Simulation summary

| Compound | Space group | Theory | Volume [Å³ per atom] |
|---|---|---|---|
| Pb₃Se₂Te | P2₁/m, no. 11 | GGA-PBEsol | 30.0 |
| Nb₂C | P-3m1, no. 164 | GGA-PBE | 14.1 |
| W₂CsO₆ | Fd-3m, no. 227 | PET-OMAD-S (machine-learned potential) | 15.4 |
| Rb4Cl3F | Pm-3m | PBE+D3 | 34.5 |